With r2SCAN shifted to the HSE06 gap+SOC, we obtain for RbKAgBi [Amm2] a refractive index at 589 nm (along a) of 3.73, a refractive index at 589 nm (along b) of 2.90 and a refractive index at 589 nm (along c) of 4.46.